Computed values

Y2Fe (Pnma, orthorhombic) by DFT-r2SCAN -> density 5.17 g/cm³, energy above competing phases 191 meV/atom, cohesive energy 4.12 eV/atom, states at Fermi level 0.79 per eV per atom
Ba2LaAg2 (P21/m, monoclinic) by DFT-r2SCAN -> density 5.71 g/cm³, energy above competing phases 5 meV/atom, cohesive energy 2.96 eV/atom, states at Fermi level 0.74 per eV per atom